When PdAuAg2Sn6 (P2) (-0.8% uniaxial strain along [100]) is calculated with DFT (r2SCAN), the cell volume per atom is 23.4 A^3/atom.
When Fe2Pd7 (Fmmm) (spins ferromagnetic) is calculated with DFT (PBEsol), the lattice parameter along the a axis is 3.853 angstrom, the b is 11.29 angstrom, the unit-cell parameter c is 11.60 angstrom, the density is 11.28 g/cm3 and the mean distance to the closest neighbouring atom is 2.643 angstrom.
We ran LAK on Zr2Ta3Cr (R-3m) and found that its density of states N(E) averaged over approximately EF ± 0.2 eV is 1.411 states/eV per atom.
When Ta₃Mo₄ (I4mm, tetragonal) is calculated with r2SCAN-L (remark: doubtful: it includes the strain energy of another functional's geometry), the total energy with respect to the I4/mmm structure is 47.59 meV/atom.